Within r2SCAN meta-GGA, an O vacancy near the interface of orthorhombic Hf0.5Zr0.5O2(100) on amorphous Al2O3 (3.3 Å into the orthorhombic Hf0.5Zr0.5O2 from interface 1, at a site bonded to 1 Hf + 2 Zr) (remark: one site in one model; shallow levels aren't counted) is found to have a stable charge state (EF at VBM of orthorhombic Hf0.5Zr0.5O2) of 2 e and a lowest-energy charge state with the Fermi level at the conduction-band minimum of orthorhombic Hf0.5Zr0.5O2 of -2 e.
interstitial H near the interface of orthorhombic Hf0.5Zr0.5O2(100) on amorphous SiO2 (6.2 Å into the orthorhombic Hf0.5Zr0.5O2 from interface 2, bonded to 1 O at charge +1, bonded to 1 Hf + 1 Zr at charge -1) was studied in HSE06 hybrid DFT (remark: one site in one model; shallow levels aren't counted; its depth differs with its charge), where its stable charge state (EF at VBM of orthorhombic Hf0.5Zr0.5O2) equals 1 e and its lowest-energy charge state with the Fermi level at the conduction-band minimum of orthorhombic Hf0.5Zr0.5O2 equals -1 e.